With r2SCAN+rVV10, we obtain for Ca-doped antipolar orthorhombic Pbca Hf₀.₅Zr₀.₅O₂ with 6.25% Ca on the cation sites and 3.12% charge-compensating O vacancies on the O sites (on a (001) polar-phase template at -2% epitaxial strain, in its own energetically favored orientation, one Hf₁₅Zr₁₅Ca₂O₆₂ quasirandom configuration) (remark: not checked against measurements) an energy relative to the polar orthorhombic Pca2_1 film of -49.6 meV per formula unit.
Calculations on a N-for-O substitution (N_O) in zircon-type ZrSiO₄ (charge +2, spin 1/2, about C1 symmetry, nucleus: N with 1 O at 1.40 Å, 1 Si at 1.83 Å and 1 Zr at 2.21 Å, part of the defect and with the most spin) with PBEsol on HSE06 geometries (remark: a lower, rearranged state exists) yield a ¹⁴N isotropic hyperfine coupling constant of 24.3 MHz, an axial part b of the ¹⁴N hyperfine interaction (A∥ = a_iso + 2b) of 36.4 MHz, a ¹⁴N quadrupole coupling constant e²qQ/h of -5.84 MHz and a local spin population from Voronoi analysis of 0.696 electrons.
With r2SCAN meta-GGA, we obtain for Al on Mg's site next to interstitial H in MgO (space group Fm-3m) (charge 0, Cs symmetry, local vibrational mode: the 3rd highest of 4) a fraction of the mode's kinetic energy localized on the defect's H atom of 0.95, a modal KE fraction (O neighbour, 1.79 Å from defect Al) of 0.03 and a tilt of the defect H atom's oscillation direction away from ⟨111⟩ of 11 °.
Calculations on an intermediate of the gas-phase addition MoO2(acac)2 + BCl3 → MoO(BCl2O)(acac)2Cl (singlet, with both the old and the new bonds; acac: acetylacetonate) with ωB97M-V//ωB97X-D3(BJ) (remark: not checked against measurements) yield an enthalpy minus the summed enthalpies of the isolated reactants, all at 298 K of -15.8 kJ mol⁻¹.
With r2SCAN on HSE06 geometries, we obtain for the Ga-S pair (Ga_Ge–S_Ge) in germanium (Ge) (at the measured lattice, charge 0, spin 1/2, about C3v symmetry, nucleus: Ge with 3 Ge at 2.45 to 2.46 Å and 1 S at 2.48 Å, with the most spin, mean of 3 alike) (remark: the cell is far too small for this state; sensitive to the k-mesh; the isotropic part lacks core polarization) a ⁷³Ge Fermi contact hyperfine interaction of -52.2 MHz and an anisotropic ⁷³Ge hyperfine coupling constant b (A∥ = a + 2b) of -4.98 MHz.
With HSE06 hybrid DFT, we obtain for the Mg-vacancy pair (Mg_Ti–V_O) in rutile titanium dioxide (space group P4₂/mnm) (charge -1, spin 1/2, about C1 symmetry, nucleus: Ti with 6 O at 1.92 to 2.00 Å, 3.58 Å from the atom with the most spin, mean of 2 alike) (remark: hardly checked against measurements for such a metal; much of the isotropic part may be the PAW potential's error; the orbital term is left out, and may be large) a ⁴⁷Ti isotropic hyperfine coupling constant of -2.30 MHz.
With binary-encounter-Bethe (BEB) theory on G0W0 levels//ωB97X-D3(BJ), we obtain for gaseous CH2Cl2 (name: dichloromethane) (remark: not checked against measurements) a total cross section for ionization by electron impact at 12 eV of 0.0766 Å², a total cross section for ionization by electron impact at 15 eV of 1.21 Å², a total cross section for ionization by electron impact at 20 eV of 3.40 Å², a total cross section for ionization by electron impact at 30 eV of 6.53 Å², a total cross section for ionization by electron impact at 50 eV of 9.06 Å² and a total cross section for ionization by electron impact at 70 eV of 9.50 Å².
With LAK on r2SCAN geometries, we obtain for an O atom (neighbours Ga at 1.88 Å (which has 5 O), Ga at 2.01 Å (6 O), In at 2.17 Å (6 O), In at 2.34 Å (6 O); 2.69 Å from the defect) at an O vacancy (charge +2; the missing O was bonded to 1 In and 2 Ga; nearest metals Ga at 2.1 Å, In at 2.1 Å, Ga at 2.2 Å, Ga at 2.6 Å and Ga at 3.4 Å) in amorphous InGaO_x (In/Ga = 1/2) (remark: such values missed their lab check; a learned potential made the glass) a ¹⁷O C_Q of 0.58 MHz and a quadrupole asymmetry parameter η of 0.38.
With r2SCAN meta-GGA, we obtain for an O atom (bonded to 1 Ga and 3 Zn; 3.03 Å from the defect) at an O vacancy (charge +2; the missing O was bonded to 2 Ga and 2 Zn; nearest metals Ga at 2.2 Å, Zn at 2.4 Å, Zn at 2.5 Å, Ga at 2.6 Å and Ga at 3.2 Å) in amorphous GaZnO_x (Ga/Zn = 1/1) (remark: such values missed their lab check; a learned potential made the glass) a ¹⁷O C_Q of 2.07 MHz and a quadrupole asymmetry parameter η of 0.27.
Calculations on Y on Hf's site next to a vacancy of O in HfZrO4 (space group Pc) (polar orthorhombic phase, Hf and Zr in alternate (001) planes, charge -1, on the O site with 2 Hf at 2.12 to 2.24 Å and 2 Zr at 2.15 to 2.26 Å) with r2SCAN meta-GGA (remark: such values missed their lab check, which had only other elements) yield an initial-state Zr 3d BE shift vs. pristine bulk (one atom, 2.7 Å from defect center) of -0.73 eV, an initial-state Zr 3d BE shift vs. pristine bulk (one atom, 3.0 Å from defect center) of -0.51 eV and an initial-state Zr 3d BE shift vs. pristine bulk (one atom, 3.6 Å from defect center) of -0.22 eV.
Calculations on the reaction Ru(Me-amd)2(CO)2* → Ru(CH3NC(CH3)NCH2)(Me-amd)(CO)2* + H* on Ru(10-15) precovered with 5.9 Al per nm² (1.69 nm² cell, Me-amd: N,N'-dimethylacetamidinate) with optB88-vdW//rev-vdW-DF2 (remark: the same calculation in rev-vdW-DF2 missed its lab check on clean surfaces' barriers) yield an intrinsic activation energy of the surface step, from the adsorbed reactant of 0.83 eV and an E_a,app (from the gas-phase reactant) of -3.43 eV.
With GGA-PBEsol, we obtain for barium fluoride (BaF₂) (space group Fm3̄m) (fluorite, sheared on the (001) plane in the [100] direction, all other stresses relaxed to zero) (remark: the same calculation in r2SCAN missed its lab check; in r2SCAN an instability sets in before the peak) an ideal shear strength τ_max (first peak of true stress vs. strain) of 7.79 GPa.
Calculations on the ring opening of Si(OH)₂O(SiH₂O), a cluster model of strained SiO₂, by OH⁻ in aqueous solution at the Si–O bond of Si(OH)₂-O (second alternative to the lowest reaction path found, via an associative mechanism, 3 extra explicit waters, c(etchant) = 1 mol/L) with ωB97M-V/SMD//B3LYP-D4 (remark: this method missed its lab check) yield an overall free-energy barrier ΔG‡ (25 °C, largest climb from the reactants or any earlier minimum) of 42.3 kJ mol⁻¹.
With HSE06-D3(BJ)//r2SCAN+rVV10, we obtain for the reaction PH3(g) → PH2* + H* (dissociative adsorption) at two neighbouring top atoms (bare C and bare C) on otherwise H-terminated diamond (111) surface (slab model with a 0.88 nm² lateral cell) (remark: not checked against measurements; a structure isn't fully relaxed; its electronic state is in doubt) an adsorption energy prior to reaction, negative for binding of -0.31 eV and an energy change on going from the separated reactants to the product of -3.60 eV.
With r2SCAN+rVV10, we obtain for the band of the In-O stretch of O bonded to Ga, In and Sn (mixed with the Sn-O stretch of O bonded to Ga, In and Sn; one mode per cell) at the reacting site before the step O-SnMe3* + H2O → O-SnMe2(OH)* + CH4 (earlier: SnMe4 binds at O-H and loses Me as CH4) on amorphous InGaZnO4 with 6.9 OH per nm² (1.2 nm² cell) (remark: such values missed their lab check in r2SCAN+rVV10; one small patch, and a learned potential made the glass) a harmonic vibrational wavenumber ν̃ of 536 cm^-1.
With r2SCAN meta-GGA, we obtain for a Ga atom (bonded to 5 O; to 4 O without the defect; 3.27 Å from the defect) at interstitial H (charge -1; as a hydroxyl; nearest metals Ga at 2.4 Å, Ga at 2.7 Å, In at 2.8 Å, In at 3.0 Å and Ga at 3.1 Å) in amorphous 1:4:1 indium-gallium-zinc oxide (remark: such values missed their lab check; a learned potential made the glass; metals trap two of the electrons, and in HSE06 such forms are almost never as stable as charge +1; the sign means little, as η is near 1) a gallium-71 quadrupolar coupling C_Q of -16.1 MHz and a quadrupole asymmetry parameter η of 0.97.